Computed values

## cubic diamond (C), Niᵢ center, neutral, 1e20 defects/cm³, 300 K, relaxation-time approximation
r2SCAN + T-matrix and Boltzmann transport results
remark: this method missed its lab check
phonon frequency (below which 50% of the heat is carried): 12 THz
phonon mean free path (below which 50% of the heat is carried): 98 nm

## beta-Ga2O3 in C2/m, Co on Ga's site, octahedral Ga site, neutral, 1e20 defects/cm³, 300 K, relaxation-time approximation
HSE06 (partly with r2SCAN force constants) + T-matrix and Boltzmann transport results
remark: the same calculation in r2SCAN missed its lab check
phonon frequency (below which 50% of the heat is carried): 2.2 THz
phonon mean free path (below which 50% of the heat is carried): 77 nm